r2SCAN meta-GGA gives PaAlO4 (I4_1/a) a volume of 11.5 A^3/atom. DFT (PBEsol) gives Sn4Cu4Th3 (Immm) a volume of 21.3 A^3/atom.